formula & case & theory & remark & integral formation energy per adsorbate at 4.9 nm⁻², CH$_4$(g)/H$_2$(g) references [eV] & integral formation energy per adsorbate at 5.7 nm⁻², CH$_4$(g)/H$_2$(g) references [eV] & integral formation energy per adsorbate at 8.1 nm⁻², CH$_4$(g)/H$_2$(g) references [eV] & integral formation energy per adsorbate at 8.9 nm⁻², CH$_4$(g)/H$_2$(g) references [eV] \\
\hline
CH$_3$C adsorbates on η2-CuAl(001) with Al/Cu termination, b < c < a axis convention & slab cell with a surface area of 1.23 nm² & r2SCAN+rVV10//rev-vdW-DF2 & not checked against measurements; the surface itself rearranges & 2.43 & 2.51 & 2.71 & 2.86 \\